Simulation summary

Calculations on the (110) face of PdRuYLa (F-43m, #216) (4.9 Å film) with vdW-DF3-opt1 (remark: doubtful: it includes the strain energy of another functional's geometry) yield a surface energy of 1.06 J/m².